Simulation summary

## SnTe₅, thin (100)-oriented layer, approx. thickness 11 Å, S instead of the outermost Te
HSE06 results
work function: 5.95 eV